4H-SiC, manganese-on-carbon substitution, 4H phase, quasicubic C site, +1 charge state, spin moment 2 μ$_{B}$, Mn displaced into an interstitial–vacancy-like configuration, without scattering by free carriers, direction-averaged by PBEsol (partly with r2SCAN force constants) + T-matrix and Boltzmann transport (remark: the same calculation in r2SCAN missed its lab check on dopants that give free carriers; the defect's scattering is probably a little low; leaves out scattering by the defect's spin or reorientation; from a small supercell, whose images affect the defect strongly) -> lattice thermal conductivity at 300 K for a defect concentration of 1 × 10¹⁷ cm⁻³ 421 W/mK, κ$_{L}$ at 300 K with 1 × 10¹⁸ defects/cm³ 393 W/mK, phonon thermal conductivity at 300 K and a defect density of 1 × 10¹⁹ cm⁻³ 284 W/mK, κ$_{latt}$(300 K) at a defect concentration of 1×10²⁰ cm⁻³ 142 W/mK